Simulation summary

compound; case; functional; remark; result
a-SiBCN containing 8 at.% H (Si28B24N54C8H10 cell); reaction B-C + HF → B-F + H-C of one molecule with one B-C bond, at one 1.61 Å bond picked as typical, with the attacked B bonded to 2 N and 1 C, and the leaving C to 1 B and 3 Si at angles of 102°, 110° and 132° to the bond; PBE0-D3(BJ) on r2SCAN+rVV10 geometries; "the glass is a bond-switching model; this glass's gap and easiest reactions may be those of defects"; "theoretical zone-centre energy gap of the cell prior to the molecule's arrival 4.30 eV; theoretical zone-centre energy gap of the cell before the neighbouring molecule reacts 4.32 eV; theoretical gamma-point energy gap of the simulation cell at the TS geometry 4.27 eV; theoretical product-state energy gap of the cell at the Gamma point 4.29 eV"
glassy HfSiO4; reaction Si-O + H2O → Si-OH + H-O of one molecule with one Si-O bond, at one 1.62 Å bond picked as typical, with the attacked Si bonded to 4 O, and the leaving O to 2 Si at an angle of 140° to the bond; PBE0-D3(BJ) on r2SCAN+rVV10 geometries; "a learned potential made the glass; the highest of 2 saddles"; theoretical gamma-point energy gap of the simulation cell at the TS geometry 6.72 eV
glassy Si2N2O; reaction Si-O + HF → Si-F + H-O of one molecule with one Si-O bond, at one 1.68 Å bond picked for a low product, with the attacked Si bonded to 3 O and 1 N, and the leaving O to 2 Si at an angle of 89° to the bond; PBE0-D3(BJ) on r2SCAN+rVV10 geometries; "a learned potential made the glass; the molecule splits at another bond first"; theoretical product-state energy gap of the cell at the Gamma point 4.98 eV
hydrogenated a-Si containing 10 atomic percent hydrogen (represented by H12Si108); reaction Si-H + HF → Si-F + H2 of one molecule with one Si-H bond, at one 1.5 Å bond picked as typical, with the attacked Si bonded to H at 1.50, Si at 2.35, Si at 2.36 and Si at 2.36 Å, and the leaving H to 1 Si; r2SCAN+rVV10; a learned potential made the glass; "theoretical zone-centre energy gap of the cell prior to the molecule's arrival 1.36 eV; theoretical zone-centre energy gap of the cell before the neighbouring molecule reacts 1.38 eV; theoretical gamma-point energy gap of the simulation cell at the TS geometry 1.35 eV; theoretical product-state energy gap of the cell at the Gamma point 1.35 eV"
glassy HfO2; reaction Hf-O + HBr → Hf-Br + H-O of one molecule with one Hf-O bond, at one 2.21 Å bond picked as typical, with the attacked Hf bonded to 6 O, and the leaving O to 4 Hf at angles of 92°, 97° and 121° to the bond; PBE0-D3(BJ) on r2SCAN+rVV10 geometries; "a learned potential made the glass; the molecule falls apart with no barrier"; theoretical product-state energy gap of the cell at the Gamma point 5.90 eV
glassy Y2Si2O7; reaction Si-O + H2O → Si-OH + H-O of one molecule with one Si-O bond, at one 1.64 Å bond picked as typical, with the attacked Si bonded to 4 O, and the leaving O to 1 Si and 2 Y at angles of 97° and 124° to the bond; PBE0-D3(BJ) on r2SCAN+rVV10 geometries; a learned potential made the glass; "theoretical zone-centre energy gap of the cell prior to the molecule's arrival 6.63 eV; theoretical zone-centre energy gap of the cell before the neighbouring molecule reacts 6.59 eV; theoretical product-state energy gap of the cell at the Gamma point 6.70 eV"
borophosphosilicate glass with three B and two P to 14 Si (modelled as Si28B6P4O75); reaction B-O + HF → B-F + H-O of one molecule with one B-O bond, at one 1.36 Å bond picked as typical, with the attacked B bonded to 3 O, and the leaving O to 1 B and 1 Si at an angle of 127° to the bond; PBE0-D3(BJ) on r2SCAN+rVV10 geometries; the glass is a bond-switching model; "theoretical zone-centre energy gap of the cell prior to the molecule's arrival 7.73 eV; theoretical zone-centre energy gap of the cell before the neighbouring molecule reacts 7.88 eV"
phosphosilicate glass with one P to eight Si (modelled as Si32P4O74); reaction P=O + NH3 → P(NH2)-OH of one molecule with one P=O bond, at one 1.45 Å bond picked for a low transition state and for a low product, with the attacked P bonded to 4 O, and the double bond's O to 1 P; PBE0-D3(BJ) on r2SCAN+rVV10 geometries; the glass is a bond-switching model; "theoretical zone-centre energy gap of the cell prior to the molecule's arrival 7.79 eV; theoretical zone-centre energy gap of the cell before the neighbouring molecule reacts 7.24 eV; theoretical gamma-point energy gap of the simulation cell at the TS geometry 7.11 eV; theoretical product-state energy gap of the cell at the Gamma point 7.45 eV"
amorphous HfAl2O5; reaction Al-O + H2O → Al-OH + H-O of one molecule with one Al-O bond, at one 1.77 Å bond picked as typical, with the attacked Al bonded to 4 O, and the leaving O to 2 Al and 1 Hf at angles of 113° and 142° to the bond; PBE0-D3(BJ) on r2SCAN+rVV10 geometries; "a learned potential made the glass; the attacked bond doesn't fully break"; theoretical product-state energy gap of the cell at the Gamma point 6.53 eV
glassy Hf2Si2O5N2; reaction Hf-O + H2O → Hf-OH + H-O of one molecule with one Hf-O bond, at one 1.96 Å bond picked for a low product, with the attacked Hf bonded to 6 O, and the leaving O to 2 Hf at an angle of 147° to the bond; PBE0-D3(BJ) on r2SCAN+rVV10 geometries; "a learned potential made the glass; the attacked bond doesn't fully break"; "theoretical gamma-point energy gap of the simulation cell at the TS geometry 4.95 eV; theoretical product-state energy gap of the cell at the Gamma point 5.03 eV"
hydrogenated amorphous silicon nitride (SiN:H) with 20% H (modelled as Si44N62H26); reaction Si-N + H2S → Si-SH + H-N of one molecule with one Si-N bond, at one 1.75 Å bond picked as typical, with the attacked Si bonded to 4 N, and the leaving N to 3 Si at angles of 112° and 124° to the bond; r2SCAN+rVV10; "the glass is a bond-switching model; the attacked bond doesn't fully break"; "theoretical gamma-point energy gap of the simulation cell at the TS geometry 3.16 eV; theoretical product-state energy gap of the cell at the Gamma point 2.86 eV"